DFT results

Compound; Symmetry; Functional; Remark; E_mix (ref. CdCN2 and BaCN2, both R-3m) [meV per atom]
Ba2CdC3N6; C2/m, #12; BEEF-vdW; doubtful: the cell and its end members may not have kept one structure; 20.69